RhF2* → RhF* + F* on Al/Rh-terminated RhAl(110); rev-vdW-DF2 (remark: further bonds break past the saddle); Rh-F distance in the transition state (breaking bond): 2.41 Å; magnitude of the transition state's imaginary frequency (rigid slab): 59 cm-1; net Bader charge on the adsorbate in the transition state: -1.84 e; zero-point correction to the forward barrier: -0.04 eV